Calculated properties

DFT-r2SCAN run on Ti-Mo-Zn compound Ti₂MoZn in No. 123 finished: shear modulus of elasticity = 37 GPa, Young's modulus = 103 GPa
r²SCAN+rVV10 run on AgAuI₄ (silver gold iodide) in No. 15 finished: shear modulus of elasticity = 8 GPa, Young's modulus = 21 GPa
r²SCAN+rVV10 run on Mg4CdTe5 in P3m1 finished: shear modulus of elasticity = 13 GPa, Young's modulus = 35 GPa
DFT-r2SCAN run on As₃In₅S₃ in No. 8 finished: shear modulus of elasticity = 20 GPa, Young's modulus = 51 GPa
DFT-r2SCAN run on Li2Sn in Cmcm finished: shear modulus of elasticity = 26 GPa, Young's modulus = 63 GPa
DFT-r2SCAN run on tetragonal O₃PbTi in No. 99 finished: shear modulus of elasticity = 44 GPa, Young's modulus = 110 GPa; vs lab value: Young's modulus 81 GPa (298 K)
DFT-r2SCAN run on Er-Fe-Ir compound Er₂FeIr₃ in No. 194 finished: shear modulus of elasticity = 69 GPa, Young's modulus = 184 GPa
r²SCAN+rVV10 run on Si8Te7Se in R3m finished: shear modulus of elasticity = 37 GPa, Young's modulus = 85 GPa
r²SCAN+rVV10 run on Fe-Co-Ga compound Fe₃CoGa in No. 8 finished: shear modulus of elasticity = 82 GPa, Young's modulus = 211 GPa
DFT-r2SCAN run on PdSi (palladium silicide) in No. 129 finished: shear modulus of elasticity = 60 GPa, Young's modulus = 162 GPa
DFT-r2SCAN run on Ag₂S₃Si in No. 14 finished: shear modulus of elasticity = 14 GPa, Young's modulus = 37 GPa
DFT-PBEsol run on Ga₂Hf₅N₃ (gallium hafnium nitride) in No. 166 finished: shear modulus of elasticity = 118 GPa, Young's modulus = 293 GPa
r²SCAN+rVV10 run on Cd2Te3O9 in P21/c finished: shear modulus of elasticity = 44 GPa, Young's modulus = 113 GPa
DFT-r2SCAN run on MgRuGa2 in Cmcm finished: shear modulus of elasticity = 48 GPa, Young's modulus = 123 GPa
r²SCAN+rVV10 run on scheelite-type GeHfO₄ finished: shear modulus of elasticity = 106 GPa, Young's modulus = 278 GPa
r²SCAN+rVV10 run on KScS₂ (potassium scandium sulfide) in No. 166 finished: shear modulus of elasticity = 36 GPa, Young's modulus = 89 GPa
DFT-r2SCAN run on Tl₂ZrTe₃ (thallium zirconium telluride) in No. 11 finished: shear modulus of elasticity = 15 GPa, Young's modulus = 37 GPa
DFT-r2SCAN run on W₃B₂ (tungsten boride) in No. 70 finished: shear modulus of elasticity = 209 GPa, Young's modulus = 519 GPa
DFT-r2SCAN run on Nd-Ir-Cu compound Nd₂IrCu in No. 11 finished: shear modulus of elasticity = 24 GPa, Young's modulus = 67 GPa
DFT-r2SCAN run on Ge₃Si₃Y₁₀ in No. 189 finished: shear modulus of elasticity = 56 GPa, Young's modulus = 135 GPa
DFT-r2SCAN run on Cu₃Cl₄ (copper chloride) in No. 121 finished: shear modulus of elasticity = 9 GPa, Young's modulus = 25 GPa
DFT-r2SCAN run on ZnZrF₆ (zinc zirconium fluoride) in No. 148 finished: shear modulus of elasticity = 22 GPa, Young's modulus = 42 GPa
r²SCAN+rVV10 run on Ba2LaBiO6 in C2/m finished: shear modulus of elasticity = 43 GPa, Young's modulus = 115 GPa
r²SCAN+rVV10 run on Pb₅ZrTi₄O₁₅ (lead zirconium titanium oxide) in No. 35 finished: shear modulus of elasticity = 56 GPa, Young's modulus = 144 GPa